DFT results

formula	symmetry	system	method	remark	result	measured
(100)-oriented anatase-type zirconium oxide surface	-	slab thickness = 8.1 Å	AM05	doubtful: it includes the strain energy of another functional's geometry	surface energy σ 0.88 J/m2	ZrO2 (monoclinic, P21/c): mean surface energy 2.9 J/m² (surface enthalpy, hydrated surface, averaged over facets, calorimetry on nanoparticles)
L12 Ag3Au	Pm-3m	-	EAM (force field)	-	shear modulus (VRH average) 34.32 GPa; E_Hill 93.48 GPa; alloy formation energy referenced to the Fm-3m phases of silver and gold 10.36 meV atom⁻¹	-
(110)-oriented zinc-blende gallium bismide surface	-	slab thickness = 6.7 Å	vdW-DF-cx	-	surface energy σ 0.49 J/m2	-
C2Si	P3m1	(11-20) surface, 5.9 Å film	PBE	-	electron affinity 4.68 eV	-
NbTiO4	-	(100) slab, film thickness ca. 10 Å, Miller indices {110} referred to the underlying tetragonal lattice	r²SCAN	-	vacuum work function 4.77 eV	-
(110)-oriented cubic aluminium nitride surface	F-43m	slab thickness = 7.7 Å	PBEsol	-	surface energy σ 2.45 J/m2	-
cubic CoMoTa2	Fm-3m	-	rev-vdW-DF2	-	density of states N(E) averaged over approximately EF ± 0.2 eV 0.742 states/eV per atom; ⟨vF⟩ 3.323 10⁵ m/s; spin polarization around the Fermi energy 40.46 %; maximum site-projected spin moment 0.923 Bohr magnetons	-
CaCo2As2	I4/mmm	Cu substituting for Co, 10% Cu	PBEsol	-	density of states N(E) averaged over approximately EF ± 0.4 eV 0.662 states/eV per atom; spin polarization around the Fermi energy -0.82 %; total spin moment ms of the cell 5.36 Bohr magnetons; maximum site-projected spin moment 0.610 Bohr magnetons	-
(100)-oriented orthorhombic distrontium copper trioxide surface	Immm	slab thickness = 7.1 Å	PBE	-	density of states N(E) averaged over approximately EF ± 0.2 eV 0.260 states/eV per atom	-
trigonal MoTaN2	P-3m1	-	SevenNet-l3i5 (machine-learned potential)	-	shear modulus (VRH average) 78.76 GPa; E_Hill 212.7 GPa; C11 378.6 GPa; C12 228.9 GPa; C13 111.7 GPa; C33 471.3 GPa	-
ScGaN2	P3m1	-	PBE	-	volume per atom 13.2 Å^3/atom	-
orthorhombic Zr3HfC4	Cmmm	substitutional titanium on the hafnium site, -2.4% biaxial strain in the (110) plane, 1/4 doping	r²SCAN	-	substitution energy 0.44 eV	-